* ordered K$_{0.4}$Li$_{0.6}$Br [C2/m]: MACE-MPA-0 (machine-learned potential) lowest ω$_{opt}$(Γ) (< 0 if imaginary) 37.12 cm^-1
* AgCaAsO$_4$ [I-4]: MACE-MPA-0 (machine-learned potential) lowest ω$_{opt}$(Γ) (< 0 if imaginary) 57.88 cm^-1
* Bi$_2$ScSbSe$_6$ [Cm]: rVV10 lowest ω$_{opt}$(Γ) (< 0 if imaginary) 42.34 cm^-1
* HfGa$_2$CdO$_6$ [P-3m1]: GGA-PBEsol lowest ω$_{opt}$(Γ) (< 0 if imaginary) 66.73 cm^-1
* AgCu5 [Cmmm]: PET-OMAD-S (machine-learned potential) lowest ω$_{opt}$(Γ) (< 0 if imaginary) 120.8 cm^-1
* Co$_2$Y$_2$Mg$_3$ [Cmmm]: PET-OMat-S (machine-learned potential) lowest ω$_{opt}$(Γ) (< 0 if imaginary) 93.89 cm^-1
* BaCdBiF [P4/nmm]: SevenNet-l3i5+D3(BJ) (machine-learned potential) lowest ω$_{opt}$(Γ) (< 0 if imaginary) 28.11 cm^-1
* AuRu$_4$Sc$_5$ [P4/mmm]: GGA-PBEsol lowest ω$_{opt}$(Γ) (< 0 if imaginary) 47.14 cm^-1
* Ag4CuIn [P3m1]: MACE-MPA-0 (machine-learned potential) lowest ω$_{opt}$(Γ) (< 0 if imaginary) 34.89 cm^-1
* In$_3$As$_2$Sb [Cmc2$_1$]: MACE-MPA-0 (machine-learned potential) lowest ω$_{opt}$(Γ) (< 0 if imaginary) 33.78 cm^-1
* Ni$_4$Co$_3$Fe$_2$ [C2/m]: MEAM (force field) (remark: doubtful: it relaxed to a cell whose proportions differ from the given one's by over 8%) lowest ω$_{opt}$(Γ) (< 0 if imaginary) 169.7 cm^-1
* SrNi2ZnF8 [Cmmm]: GGA-PBEsol lowest ω$_{opt}$(Γ) (< 0 if imaginary) 18.95 cm^-1
* Cu$_5$Ag$_2$ [R-3m]: GGA-PBEsol lowest ω$_{opt}$(Γ) (< 0 if imaginary) 41.91 cm^-1
* D022 Ni$_3$Mo [I4/mmm]: GGA-PBEsol lowest ω$_{opt}$(Γ) (< 0 if imaginary) 197.6 cm^-1
* Ga$_2$Co$_3$V [P4/mmm]: GGA-PBEsol lowest ω$_{opt}$(Γ) (< 0 if imaginary) 115.7 cm^-1
* Ga$_6$SbAs$_5$ [P31m]: PET-MAD-S 1.6 (machine-learned potential) lowest ω$_{opt}$(Γ) (< 0 if imaginary) 60.51 cm^-1